{"compound": "eta2-AlCu", "method": "r²SCAN", "thermal expansion at 300 K (a) [ppm/K]": 12.9, "thermal expansion at 300 K (b) [ppm/K]": 13.0, "thermal expansion at 300 K (c) [ppm/K]": 12.7, "measured": "linear thermal expansion coefficient = 11.9 10⁻⁶/K"}
{"compound": "Sn4Ni3", "space_group": "C2/m", "method": "r²SCAN", "thermal expansion at 300 K (a) [ppm/K]": 15.0, "thermal expansion at 300 K (b) [ppm/K]": 12.8, "thermal expansion at 300 K (c) [ppm/K]": 12.3, "measured": "linear thermal expansion coefficient = 13.7 10⁻⁶/K (298 K)"}
{"compound": "zircon-type VScO4", "space_group": "I4_1/amd", "method": "r²SCAN", "thermal expansion at 300 K (a) [ppm/K]": 1.7, "thermal expansion at 300 K (b) [ppm/K]": 1.7, "thermal expansion at 300 K (c) [ppm/K]": 13.5, "measured": "linear thermal expansion coefficient = 12.95 10⁻⁶/K (zircon, along c, 293 to 1473 K, high-temperature XRD)"}
{"compound": "Al7YN8", "space_group": "Cm", "method": "r²SCAN", "thermal expansion at 300 K (a) [ppm/K]": 2.9, "thermal expansion at 300 K (b) [ppm/K]": 3.5, "thermal expansion at 300 K (c) [ppm/K]": 3.4}
{"compound": "Sn3TiO8", "space_group": "Immm", "method": "r²SCAN", "thermal expansion at 300 K (a) [ppm/K]": 4.9, "thermal expansion at 300 K (b) [ppm/K]": 3.3, "thermal expansion at 300 K (c) [ppm/K]": 5.0}
{"compound": "CuZrGe2", "space_group": "P4/nmm", "method": "r²SCAN", "thermal expansion at 300 K (a) [ppm/K]": 13.5, "thermal expansion at 300 K (b) [ppm/K]": 13.5, "thermal expansion at 300 K (c) [ppm/K]": 6.3}
{"compound": "Pd3S", "space_group": "Cmcm", "method": "r²SCAN", "thermal expansion at 300 K (a) [ppm/K]": 22.0, "thermal expansion at 300 K (b) [ppm/K]": 7.9, "thermal expansion at 300 K (c) [ppm/K]": 3.3}
{"compound": "Ta3SiC", "space_group": "Cmcm", "method": "r²SCAN", "thermal expansion at 300 K (a) [ppm/K]": 2.6, "thermal expansion at 300 K (b) [ppm/K]": 7.8, "thermal expansion at 300 K (c) [ppm/K]": 6.5}
{"compound": "SrSi2O5", "space_group": "Cmce", "method": "r²SCAN", "thermal expansion at 300 K (a) [ppm/K]": 7.2, "thermal expansion at 300 K (b) [ppm/K]": 4.9, "thermal expansion at 300 K (c) [ppm/K]": 16.8}
{"compound": "Cd2BiAg3O6", "space_group": "C2/m", "method": "r²SCAN", "thermal expansion at 300 K (a) [ppm/K]": 11.9, "thermal expansion at 300 K (b) [ppm/K]": 5.6, "thermal expansion at 300 K (c) [ppm/K]": 2.9}
{"compound": "MoZrP", "space_group": "P-62m", "method": "r²SCAN", "thermal expansion at 300 K (a) [ppm/K]": 5.0, "thermal expansion at 300 K (b) [ppm/K]": 5.0, "thermal expansion at 300 K (c) [ppm/K]": 10.4}
{"compound": "IrIn6O12", "space_group": "R-3", "method": "r²SCAN", "thermal expansion at 300 K (a) [ppm/K]": 3.8, "thermal expansion at 300 K (b) [ppm/K]": 3.8, "thermal expansion at 300 K (c) [ppm/K]": 11.6}
{"compound": "Ga2NiSc", "space_group": "Cmcm", "method": "r²SCAN", "thermal expansion at 300 K (a) [ppm/K]": 13.1, "thermal expansion at 300 K (b) [ppm/K]": 12.0, "thermal expansion at 300 K (c) [ppm/K]": 12.1}
{"compound": "Cu2SrO2", "space_group": "I4_1/amd", "method": "r²SCAN", "thermal expansion at 300 K (a) [ppm/K]": 29.0, "thermal expansion at 300 K (b) [ppm/K]": 29.0, "thermal expansion at 300 K (c) [ppm/K]": -16.9}
{"compound": "VGdO3", "space_group": "Pnma", "method": "r²SCAN+U", "thermal expansion at 300 K (a) [ppm/K]": 1.0, "thermal expansion at 300 K (b) [ppm/K]": 9.4, "thermal expansion at 300 K (c) [ppm/K]": 10.9}
{"compound": "rutile IrO2", "method": "r²SCAN", "thermal expansion at 300 K (a) [ppm/K]": 4.0, "thermal expansion at 300 K (b) [ppm/K]": 4.0, "thermal expansion at 300 K (c) [ppm/K]": 2.0, "measured": "linear thermal expansion coefficient = 3.8 10⁻⁶/K (in the basal plane, 300 K), linear thermal expansion coefficient = 1.7 10⁻⁶/K (along c, 300 K)"}
{"compound": "V2Ga4O9", "space_group": "P-3c1", "method": "r²SCAN+U", "thermal expansion at 300 K (a) [ppm/K]": 9.0, "thermal expansion at 300 K (b) [ppm/K]": 9.0, "thermal expansion at 300 K (c) [ppm/K]": 1.8}
{"compound": "PdNi3Si4", "space_group": "P2_1/m", "method": "r²SCAN", "thermal expansion at 300 K (a) [ppm/K]": 16.0, "thermal expansion at 300 K (b) [ppm/K]": -7.1, "thermal expansion at 300 K (c) [ppm/K]": 20.0}
{"compound": "Ca2AlNbO6", "space_group": "P21/c", "method": "r²SCAN", "thermal expansion at 300 K (a) [ppm/K]": 12.4, "thermal expansion at 300 K (b) [ppm/K]": 2.4, "thermal expansion at 300 K (c) [ppm/K]": 11.9}
{"compound": "Ni3MgB2", "space_group": "P6_422", "method": "r²SCAN", "thermal expansion at 300 K (a) [ppm/K]": 9.7, "thermal expansion at 300 K (b) [ppm/K]": 9.7, "thermal expansion at 300 K (c) [ppm/K]": 8.6}
{"compound": "sapphire (Al2O3)", "method": "r²SCAN", "thermal expansion at 300 K (a) [ppm/K]": 5.3, "thermal expansion at 300 K (b) [ppm/K]": 5.3, "thermal expansion at 300 K (c) [ppm/K]": 6.2, "measured": "linear thermal expansion coefficient = 7 10⁻⁶/K (sapphire, single crystal, in the basal plane), linear thermal expansion coefficient = 8.3 10⁻⁶/K (corundum (α), along c, 296 to 2298 K)"}